At the HSE06 ΔSCF on r²SCAN+rVV10 geometries level, a Cl atom (bonded to Ta; 2.4 Å above the adsorbate-free surface's top heavy atom; one of 2 alike) of intact adsorbed TaCl5 on pristine anatase TiO2(101) (adsorption density 0.86 nm⁻²) (remark: not checked against measurements) shows a core-level Cl 2p3/2 binding-energy shift (relative to Cl bonded to Ta in gaseous TaCl5, a mean over 5 such atoms) of -1.71 eV.
According to HSE06 ΔSCF on r²SCAN+rVV10 geometries, a Cl atom (bonded to Si) of intact adsorbed SiH2Cl2 on pristine surface of amorphous Al2O3 (adsorption density 0.90 nm⁻²) (remark: not checked against measurements; one small patch, and a learned potential made the glass; at best metastable, as a reacted form is lower) has a core-level Cl 2p3/2 binding-energy shift (relative to Cl bonded to Si in gaseous SiH2Cl2) of 0.01 eV.
According to PBEsol ΔSCF on r²SCAN+rVV10 geometries, a Cl atom (bonded to Mo; one of 2 alike) of intact adsorbed MoO2Cl2 on AlN(10-10) fully covered with Al-OH and N-H groups (one OH per top Al, one H per top N) (adsorption density 1.08 nm⁻²) (remark: not checked against measurements; the surface is metastable, as it has a lower form) has a core-level Cl 2p3/2 binding-energy shift (relative to Cl bonded to Mo in gaseous MoO2Cl2) of -3.11 eV.
At the r²SCAN ΔSCF on r²SCAN+rVV10 geometries level, a Cl atom (bonded to Ge, and to Ru of the surface) of intact adsorbed GeCl4 on Ru(0001)-(2×2) with 0.25 ML of O in hcp sites (adsorption density 0.99 nm⁻²) (remark: not checked against measurements; at best metastable, as a reacted form is lower) shows a core-level Cl 2p3/2 binding-energy shift (relative to Cl bonded to Ge in gaseous GeCl4, after adding the adsorbate-free surface's work function) of -1.73 eV, an initial-state part of the Cl 2p3/2 shift (relative to Cl bonded to Ge in gaseous GeCl4, after adding the adsorbate-free surface's work function) of 1.11 eV and a final-state (screening) part of the Cl 2p3/2 shift (relative to Cl bonded to Ge in gaseous GeCl4, after adding the adsorbate-free surface's work function) of -2.84 eV.
According to r²SCAN ΔSCF on r²SCAN+rVV10 geometries, a Cl atom (bonded to C, and to Cu of the surface) of intact adsorbed CH3Cl on bare Cu(111) (coverage 1.14 per nm²) (remark: not checked against measurements) has a core-level Cl 2p3/2 binding-energy shift (relative to Cl bonded to C in gaseous CH3Cl, after adding the adsorbate-free surface's work function) of -1.25 eV, an initial-state part of the Cl 2p3/2 shift (relative to Cl bonded to C in gaseous CH3Cl, after adding the adsorbate-free surface's work function) of 1.66 eV and a final-state (screening) part of the Cl 2p3/2 shift (relative to Cl bonded to C in gaseous CH3Cl, after adding the adsorbate-free surface's work function) of -2.91 eV.
According to r²SCAN ΔSCF on r²SCAN+rVV10 geometries, a Cl atom (bonded to Si; one of 4 alike) of intact adsorbed Si2Cl6 on pristine Al(111) (adsorption density 0.91 nm⁻²) (remark: not checked against measurements; partly dissociated, with a bond stretched by over 18%; at best metastable, as a reacted form is lower; a charge-transfer final state, so the main line may lie higher) has a core-level Cl 2p3/2 binding-energy shift (relative to Cl bonded to Si in gaseous Si2Cl6, after adding the adsorbate-free surface's work function) of -2.42 eV and a final-state (screening) part of the Cl 2p3/2 shift (relative to Cl bonded to Si in gaseous Si2Cl6, after adding the adsorbate-free surface's work function) of -1.59 eV.
At the PBEsol ΔSCF on r²SCAN+rVV10 geometries level, a Cl atom (bonded to Si; accepting an H bond from O) of intact adsorbed SiMeCl3 on non-crystalline HfO2 carrying 6.7 OH per nm² of surface (adsorption density 0.84 nm⁻²) (remark: not checked against measurements; one small patch, and a learned potential made the glass; at best metastable, as a reacted form is lower; a bond of the surface opens) shows a core-level Cl 2p3/2 binding-energy shift (relative to Cl bonded to Si in gaseous SiMeCl3) of -1.97 eV.
According to PBEsol ΔSCF on r²SCAN+rVV10 geometries, a Cl atom (bonded to 2 Ga of the surface) of reacted SiHCl3 (split into Cl2HSi (on Ga and O) and Cl (on Ga)) on clean (010) surface of β-Ga2O3 (adsorption density 0.73 nm⁻²) (remark: not checked against measurements; the surface is metastable, as it has a lower form; other products may be lower) has a core-level Cl 2p3/2 binding-energy shift (relative to Cl bonded to Si in gaseous SiHCl3) of -1.14 eV.